DFT results

Calculations on a Ga atom (bonded to 4 O at 1.80 to 1.87 Å) in reduced-density amorphous InGaZnO4 (ρ = 5.24 g cm⁻³) (defect-free, quenched sample 3) with r2SCAN with semicore states (remark: such values missed their lab check; a learned potential made the glass) yield a ⁷¹Ga quadrupolar coupling constant C_Q of -16.2 MHz.